LAK predicts that Ga₃AlN₃As (Pm, no. 6) ((001) biaxial strain, ε = +2.4%) has a density of states N(E) averaged over approximately EF ± 0.2 eV of 0.019 states/eV per atom.
DFT (r2SCAN) gives CoB (Pnma) (+3% biaxial strain in the (010) plane, other dimensions held) a density of states N(E) averaged over approximately EF ± 0.2 eV of 0.277 states/eV per atom, an E_strained − E_unstrained of 28.91 meV atom⁻¹ and an average in-plane normal stress (+ tensile, − compressive) of 18.86 GPa.
optB88-vdW gives Ir₂In₃ (P3̄m1, no. 164) a density of states N(E) averaged over approximately EF ± 0.2 eV of 0.622 states/eV per atom.
DFT (LDA) gives Mn₂CoZn (P4mm, no. 99) (under 5 GPa pressure) a density of states N(E) averaged over approximately EF ± 0.2 eV of 1.015 states/eV per atom, a Fermi-surface average of vF of 1.522 10⁵ m/s, a spin polarisation of the electronic states near the Fermi level of 41.18 % and a maximum atom-resolved spin moment of 2.859 μ_B.
DFT (PBEsol) predicts that Co2HfGa (P4/mmm) (-1.5% biaxial strain in the (001) plane) has a density of states N(E) averaged over approximately EF ± 0.2 eV of 0.589 states/eV per atom, a Fermi-surface average of vF of 3.251 10⁵ m/s, an E_strained − E_unstrained of 2.998 meV atom⁻¹ and an average in-plane normal stress (+ tensile, − compressive) of -2.794 GPa.
DFT (LDA) gives lonsdaleite-type tin ((0001) biaxial strain, ε = -1%) a density of states N(E) averaged over approximately EF ± 0.2 eV of 0.070 states/eV per atom.
MVS predicts that Sn₇C (Pmm2, no. 25) has a density of states N(E) averaged over approximately EF ± 0.2 eV of 0.085 states/eV per atom.
DFT (PBEsol) gives TiCoIrSn (I-4m2) (remark: doubtful: the average over energy may be far from the value at the Fermi level itself, and can even change the other way) a density of states N(E) averaged over approximately EF ± 0.2 eV of 0.689 states/eV per atom and a Fermi-surface average of vF of 1.802 10⁵ m/s.
DFT (LDA) predicts that Ti3MoIr2 (Cmmm) has a density of states N(E) averaged over approximately EF ± 0.2 eV of 0.449 states/eV per atom.
hybrid DFT (HSE06) predicts that PtAg₂Cu₃ (P2/m, no. 10) has a density of states N(E) averaged over approximately EF ± 0.2 eV of 0.231 states/eV per atom.
HSEsol predicts that indium(I) selenide (P3̄m1, no. 164) has a density of states N(E) averaged over approximately EF ± 0.2 eV of 0.270 states/eV per atom and a Fermi-surface average of vF of 9.381 10⁵ m/s.
HISS predicts that MoNi₂ (P6/mmm, no. 191) has a density of states N(E) averaged over approximately EF ± 0.2 eV of 0.554 states/eV per atom, a Fermi-surface average of vF of 6.322 10⁵ m/s, a Hill-averaged shear modulus GH of 97.30 GPa, an E_Hill of 261.4 GPa, an elastic stiffness constant C11 of 444.6 GPa and an elastic stiffness constant C12 of 240.5 GPa.
DFT (r2SCAN) gives Ti4C2SbAs (P-6m2) a density of states N(E) averaged over approximately EF ± 0.2 eV of 0.527 states/eV per atom.
hybrid DFT (HSE06) gives NbCo₂Zn (Fm3̄m, no. 225) a density of states N(E) averaged over approximately EF ± 0.2 eV of 0.371 states/eV per atom, a spin polarisation of the electronic states near the Fermi level of -40.90 % and a maximum atom-resolved spin moment of 1.872 μ_B.
mBEEF predicts that BaY₂Ag₃ (P4/mmm, no. 123) has a density of states N(E) averaged over approximately EF ± 0.2 eV of 0.677 states/eV per atom.
DFT (r2SCAN) gives RhCoAl₂ (Fm3̄m, no. 225) a density of states N(E) averaged over approximately EF ± 0.2 eV of 0.338 states/eV per atom, a Fermi-surface average of vF of 4.040 10⁵ m/s, a Hill-averaged shear modulus GH of 110.2 GPa, an E_Hill of 280.4 GPa, an elastic stiffness constant C11 of 315.6 GPa and an elastic stiffness constant C12 of 150.3 GPa.
BLYP predicts that LaAgAlSi2 (I4mm) has a density of states N(E) averaged over approximately EF ± 0.2 eV of 0.325 states/eV per atom.
DFT (LDA) gives TiPd₄ (I4/m, no. 87) (fixed CrPd₄ cell) a density of states N(E) averaged over approximately EF ± 0.2 eV of 1.028 states/eV per atom.
DFT (r2SCAN) predicts that Ta₄C₂SiGe (P6̄m2, no. 187) has a density of states N(E) averaged over approximately EF ± 0.2 eV of 0.301 states/eV per atom.
SCAN gives Au₂Sn (I4/mcm, no. 140) (remark: doubtful) a density of states N(E) averaged over approximately EF ± 0.2 eV of 0.309 states/eV per atom.
WC gives Heusler TiFe2Sn (Fm-3m) a density of states N(E) averaged over approximately EF ± 0.2 eV of 0.266 states/eV per atom and a Fermi-surface average of vF of 1.502 10⁵ m/s.
DFT (r2SCAN) gives ZrIr2Li (P4/mmm) (on the lattice of ZrIr2Zn) a density of states N(E) averaged over approximately EF ± 0.2 eV of 0.565 states/eV per atom, a polarization-averaged intraband plasma energy of 5.276 eV, an in-plane Drude plasma frequency of 5.943 eV, a Drude plasma frequency for light polarized along c of 3.588 eV, a ρ0λ averaged over transport directions of 10.76 10⁻¹⁶ Ω m² and an in-plane ρλ product of 8.628 10⁻¹⁶ Ω m².
HSE03 predicts that BaSrPtGa (R3m, no. 160) (under 2 GPa pressure) has a density of states N(E) averaged over approximately EF ± 0.2 eV of 0.840 states/eV per atom and a Fermi-surface average of vF of 3.738 10⁵ m/s.
r²SCAN+rVV10 gives WZrS2Se2 (P3m1) (+0.8% biaxial strain in the (0001) plane) a density of states N(E) averaged over approximately EF ± 0.2 eV of 0.294 states/eV per atom, an E_strained − E_unstrained of 1.889 meV atom⁻¹ and an average in-plane normal stress (+ tensile, − compressive) of 1.713 GPa.
MS-PBEl predicts that LaTaAs (P4/nmm, no. 129) (remark: doubtful) has a density of states N(E) averaged over approximately EF ± 0.2 eV of 0.808 states/eV per atom.
DFT (PBEsol) predicts that Mg₄PtZnGe₂ (P6̄m2, no. 187) has a density of states N(E) averaged over approximately EF ± 0.2 eV of 0.394 states/eV per atom.
DFT (r2SCAN) predicts that rutile iridium oxide (uniaxial strain ε = +3% along [001]) has a density of states N(E) averaged over approximately EF ± 0.2 eV of 0.479 states/eV per atom, a polarization-averaged intraband plasma energy of 3.856 eV, an in-plane Drude plasma frequency of 4.133 eV, a Drude plasma frequency for light polarized along c of 3.232 eV, a ρ0λ averaged over transport directions of 12.10 10⁻¹⁶ Ω m² and an in-plane ρλ product of 10.94 10⁻¹⁶ Ω m².
DFT (PBEsol) predicts that Li₅Ni (P6̄2m, no. 189) (fixed Li₅Pd cell) has a density of states N(E) averaged over approximately EF ± 0.2 eV of 0.392 states/eV per atom.
DFT (PBEsol) predicts that CaZn₂Al₂ (P4/nmm, no. 129) (remark: doubtful) has a density of states N(E) averaged over approximately EF ± 0.2 eV of 0.333 states/eV per atom.
DFT (r2SCAN) predicts that Ca₃Al₄Zn₂ (P6̄2m, no. 189) (fixed Ca₃Al₄Sn₂ cell) (remark: doubtful) has a density of states N(E) averaged over approximately EF ± 0.2 eV of 0.430 states/eV per atom.
hybrid DFT (HSE06) gives LaZnSn₂ (P4/nmm, no. 129) a density of states N(E) averaged over approximately EF ± 0.2 eV of 0.416 states/eV per atom, a Hill-averaged shear modulus GH of 37.29 GPa, an E_Hill of 92.46 GPa, an elastic stiffness constant C11 of 114.4 GPa, an elastic stiffness constant C12 of 39.84 GPa and an elastic stiffness constant C13 of 39.86 GPa.
WC gives Pt2Mo-type VNi₂ (Immm, no. 71) a density of states N(E) averaged over approximately EF ± 0.2 eV of 0.856 states/eV per atom and a Fermi-surface average of vF of 3.500 10⁵ m/s.